DFT results

Formula & Case & Functional & Remark & Result \\
\hline
Ge(110) with a monolayer of H (one on each outermost Ge atom) & etch step (*Ge)(*GeH)GeI2 + HI(g) → (*Ge)GeI3 + *GeH2 (HI breaking the Ge-Ge chain bond; once the site has reacted with 1 HI), simulation cell of 1.36 nm² & r2SCAN+rVV10 & other bonds change too; the saddle covers only a later part of the step & zero-point vibrational energy (ZPVE) correction to the barrier height from the adsorbed state -0.08 eV; zero-point energy correction to the TS energy with respect to the isolated reactants -0.05 eV \\
clean Si(001)-(2×1) surface, εxx = εyy = +1.5% & reaction Bi (second layer) + Si (top layer) → Bi (top layer) + Si (second layer) (direct exchange between the top two layers; the two bonded atoms swap places directly, with no adatom or vacancy to help), A = 2.44 nm² per surface cell & r2SCAN+rVV10 & a bare dimer is flat rather than buckled in some state; on this stretched face a flat dimer may be lower & ΔZPE(Ea) from an intermediate state -0.02 eV; zero-point energy correction to the reaction energy 0.02 eV \\
otherwise saturated Cl/Si(001)-(2×1) surface & reaction GeH3SiH3(g) → GeH2SiH3* + H* (dissociative adsorption) at the two atoms of one dimer (bare Si and bare Si), in-plane supercell area of 2.36 nm² & r2SCAN+rVV10 & - & ZPE contribution to Ea (from the adsorbed state) 0.00 eV; ZPE correction to the TS energy (relative to separated reactants) 0.00 eV; zero-point energy correction to the adsorption energy before reaction 0.01 eV; zero-point correction to the reaction energy from the separated reactants to the product 0.06 eV \\
bare (110)-oriented GaP substrate & etch step *PH2 + *PH → *P + PH3(g) (PH3 forming from PH2 and a neighbouring PH; once the site has reacted with 3 HCl), simulation cell of 1.25 nm² & r2SCAN+rVV10 & the initial surface may have a lower form & zero-point energy change from initial to transition state -0.14 eV \\
fluorinated β-Ga2O3 (010) surface with an F coverage of 11.6 nm⁻² & ligand transfer F* + AlCl(CH3)2 → Cl* + AlF(CH3)2, which hands Cl to a top Ga atom (originally bonded to 3 F and 2 O), surface area of 1.37 nm² per cell & r2SCAN+rVV10 & the surface is metastable, as it has a lower form & ΔE_ZPE for the barrier measured from the adsorbed state -0.02 eV; ZPE correction to the transition-state energy (vs. separated reactants) 0.06 eV; zero-point correction to the adsorption energy before reaction 0.08 eV \\
bare amorphous HfO2 & etch step CHF3(g) → CF2 (near the surface, with no covalent bond to it) + F (on 1 Hf) + H (on 1 O) (CHF3 breaking its C-F bond), 1.19 nm² cell & r2SCAN+rVV10 & one patch of a glass that a learned potential made; other bonds change too & ΔE_ZPE for the barrier measured from the adsorbed state -0.19 eV; ZPE correction to the transition-state energy (vs. separated reactants) -0.17 eV \\
Si0.5Ge0.5(100)-(2×1) with one F per dimer atom & etch step (*Ge)GeF3 + *Ge-F → *Ge + *Ge + GeF4(g) (GeF4 leaving, with a neighbour's F; once the site has reacted with 2 F2), surface area of 1.22 nm² per cell & r2SCAN+rVV10 & one random arrangement of the alloy; the saddle covers only a later part of the step & ΔZPE‡ -0.02 eV \\
(101) surface of α-cristobalite SiO2 with 4.9 Q³ silanols per nm² & reaction O-SiMe2Cl* + NH3 → O-SiMe2(NH2)* + HCl (co-reactant's ligand exchange; following O-H* + SiMe2Cl2 → O-SiMe2Cl* + HCl; the grafted Si is bonded to one O of the surface), in-plane supercell area of 1.63 nm² & r2SCAN+rVV10 & - & ZPE contribution to Ea (from the adsorbed state) 0.05 eV; ZPE correction to the TS energy (relative to separated reactants) 0.16 eV; zero-point energy correction to the adsorption energy before reaction 0.11 eV; zero-point energy correction to the reaction energy (separated reactants to separated products) -0.06 eV \\
clean (110) surface of Ta & reaction ZnEt* → Zn* + Et* (further dissociation; following ZnEt2 → ZnEt* + Et*; the grafted Zn is bonded to three Ta of the surface), A = 1.23 nm² per surface cell & r2SCAN+rVV10 & - & zero-point energy difference between transition state and initial state -0.05 eV; zero-point energy correction to the reaction energy -0.14 eV \\
hydroxylated anatase TiO2(001), with 4.7 terminal OH per nm² & reaction O-H* + TiCp(OMe)3 → O-Ti(C5H5)(OMe)2* + MeOH (first ligand exchange), 1.28 nm² cell & r2SCAN+rVV10 & - & ZPE(TS) − ZPE(adsorbed state) -0.12 eV; ZPE correction to the transition state energy, referenced to the separated reactants -0.08 eV; zero-point energy correction to the adsorption energy before reaction 0.04 eV; zero-point energy correction to the reaction energy from the separated reactants to the separated products -0.02 eV \\
clean AlAs(110) & reaction Mg (adatom) + Al (top layer) → Mg (top layer) + Al (adatom) (an adatom's exchange into the top layer), 1.36 nm² cell & r2SCAN+rVV10 & - & zero-point energy difference between transition state and initial state -0.02 eV \\
H-terminated InN(0001)-(2×2) with N adatoms & reaction Al(CH3)3(g) + H* → Al(CH3)2* + CH4(g) (exchange with a surface group; the molecule's C atom bonds to the surface group's H atom, and the rest of the molecule stays on the surface) at a surface N adatom, A = 1.30 nm² per surface cell & r2SCAN+rVV10 & - & ΔZPE(Ea) from an intermediate state -0.14 eV; ZPE correction to the transition state energy, referenced to the separated reactants -0.06 eV; zero-point energy correction to the adsorption energy before reaction 0.08 eV; zero-point energy correction to the reaction energy from the separated reactants to the separated products 0.02 eV \\